Zn3BeS4 (I-42m) by HSE → computed energy band gap 4.0 eV
Ca4HoAl15 (R-3m) by r²SCAN → width of the photon-energy interval showing hyperbolic behaviour 0.00 eV, chroma in the L*a*b* color space 3, L* value 89, a* (redness/greenness) -3, CIELAB b* -2, minimum plasma frequency over polarization directions 5.10 eV
CaCd2Sb2 (P-3m1), temperature: 600, bands: hse06, carriers: holes, doping: 19 by perturbation theory (r²SCAN) → ε_∞ (AMSET input) 13.4
Rb6PdGe4Cl24 (C2/m) by r²SCAN → crystallographic density D_x 2.71 g/cc, energy above the convex hull of competing phases 17 meV atom⁻¹, cohesive energy 3.04 eV atom⁻¹
MgPd3O7 (R-3), (0001) slab by r²SCAN → ionisation energy 7.8 eV
CuSiTe2 (C2/m) by r²SCAN+rVV10 → mean atomic volume 26 Å³/atom
Sr3LaBi3 (Cc) by r²SCAN's bands fitted to HSE06's (with spin-orbit coupling) → E_g of the adopted band structure in HSE06 with spin-orbit interaction 0.42 eV
Cs6CdIn6Sn6 (R-3) by r²SCAN → net spin moment 0.0 Bohr magnetons per atom
YbMg5Pd (Cmcm) by GGA-PBEsol → crystallographic density D_x 4.33 g/cc, energy above the convex hull of competing phases -5 meV atom⁻¹, electronic density of states at the Fermi level N(E_F) 0.60 per eV per atom
BaCuScS3 (Cmcm) by derived from AMSET without the carriers' screening of phonons (r²SCAN's bands fitted to HSE06's, with spin-orbit coupling), and from the phonons' Boltzmann equation (r²SCAN) → figure of merit zT at 600 K and optimal hole doping, with κ_l scaled from its 300 K value 0.17
Pd2PtCdIn2 (Pmc2_1) by GGA-PBEsol → net spin moment 0.0 Bohr magnetons per atom
Tl2LuSc5Te10 (C2/m) by HSE → computed E_g^dir 1.27 eV, bandgap calculated with spin–orbit coupling (SOC) 0.89 eV, crystallographic density D_x 5.76 g/cc, energy above the convex hull of competing phases 6 meV atom⁻¹
Pd3Bi5Te (P3m1) by GGA-PBEsol → mean atomic volume 25 Å³/atom
RuWO4 (I41md) by a learned potential, on a structure that the potential relaxed and DFT didn't → volume of the MLFF-optimized structure without DFT optimization 10.79 Å³/atom, MLIP formation energy (MLIP-relaxed structure, no DFT relaxation) -1.700 eV atom⁻¹, MLIP energy above competing phases (MLIP-relaxed structure, no DFT relaxation) 46 meV atom⁻¹
Rb3C6F2 (P-3m1) by r²SCAN → K_0 62 GPa
YAg2Zn2GaTe2O12 (I4_1/acd) by r²SCAN → modulus of rigidity (G) 49 GPa, modulus of elasticity in tension 129 GPa
NaCu2O3 (Pmmn) by r²SCAN → crystallographic density D_x 4.60 g/cc, energy above the convex hull of competing phases 62 meV atom⁻¹, cohesive energy 3.86 eV atom⁻¹, electronic density of states at the Fermi level N(E_F) 0.28 per eV per atom
Ag2Ti2VO6(PO4) (P2_1) by HSE → computed E_g^dir 3.18 eV
V4SiC2 (Cmcm) by r²SCAN → coherence length ξ of the defect-free superconductor calculated with the r2SCAN functional 687 nm, intrinsic London penetration depth calculated with r²SCAN 89 nm, electron–phonon coupling constant times mean square phonon energy in r2SCAN 582 meV², logarithmic average phonon frequency ω_log in r2SCAN 30.1 meV
zinc-blende ZnS (F-43m), temperature: 300 by GGA-PBEsol → phonon thermal conductivity κ_ph in the best heat-conducting direction at 300 K (Boltzmann transport, PBEsol functional) 40.98 W/m·K, orientation-averaged κ_ph at 300 K with all elements monoisotopic, from PBEsol Boltzmann transport 47.34 W/m·K, 4ph share of the total scattering rate of heat-carrying phonons in a PBEsol phonon BTE calculation at 300 K 26.3 %, phonon mean free path at 50% cumulative lattice thermal conductivity at 300 K (BTE, PBEsol) 373.2 nm, a-axis lattice thermal conductivity at 300 K (BTE, PBEsol) 40.98 W/m·K, BTE-calculated LTC parallel to the b axis at 300 K using the PBEsol functional 40.98 W/m·K; vs observed: thermal conductivity = 0.264 W/(cm K) (zincblende, 273 K)
chalcopyrite ZnSnP2 (I-42d) by r²SCAN → LTC in the direction of easiest heat flow at 300 K from the phonon Boltzmann equation at the r2SCAN level 38.68 W/m·K
Ba2SrIr2O9 (Cm), (010) slab by r²SCAN → surface formation energy 0.7 J/m^2
Ti6SiC4 (Cmcm) by r²SCAN → computed energy band gap 0.0 eV
LuPtP (F-43m) by r²SCAN+rVV10 → mean atomic volume 19 Å³/atom